At the harmonic transition-state theory on RPBE//rev-vdW-DF2 level, the reaction CH3C(C)CHC(C)C* → CH3C(C)CHCC* + C* on Ru(0001) shows a log10 of the forward rate constant in s⁻¹ (200 °C) of 3.6, a log10 of the forward rate constant in s⁻¹ (300 °C) of 5.4, a log10 of the forward rate constant in s⁻¹ (400 °C) of 6.6 and a log10 of the backward rate constant in s⁻¹ (300 °C, per site at unit coverages) of 2.1.
According to harmonic transition-state theory on r²SCAN+rVV10//rev-vdW-DF2, the surface reaction CCHCHC(C)CHC_ads → CCHCHCC_ads + CHC_ads over Rh(211) (remark: the same calculation in rev-vdW-DF2 missed its lab check on barriers; the slab's lower magnetic state isn't used) has a log10 of the forward rate constant in s⁻¹ (200 °C) of 1.5, a log10 of the forward rate constant in s⁻¹ (300 °C) of 3.6, a log10 of the forward rate constant in s⁻¹ (400 °C) of 5.1 and a log10 of the backward rate constant in s⁻¹ (300 °C, per site at unit coverages) of -2.5.
At the harmonic transition-state theory on RPBE//rev-vdW-DF2 level, SiBr(CH3)3(a) → Si(CH3)3(a) + Br(a) on the Mo(110) facet (remark: the reactant is unbound in this method, so this means little) shows a log10 of the forward rate constant in s⁻¹ (200 °C) of 7.9, a log10 of the forward rate constant in s⁻¹ (300 °C) of 8.7 and a log10 of the forward rate constant in s⁻¹ (400 °C) of 9.2.
At the harmonic transition-state theory on RPBE//rev-vdW-DF2 level, the reaction cyclo[CH2CHCHCHCHCH]* → C6H6* + H* on Al-terminated γ-TiAl(110) shows a log10 of the forward rate constant in s⁻¹ (200 °C) of 6.7, a log10 of the forward rate constant in s⁻¹ (300 °C) of 7.9, a log10 of the forward rate constant in s⁻¹ (400 °C) of 8.7 and a log10 of the backward rate constant in s⁻¹ (300 °C, per site at unit coverages) of -2.5.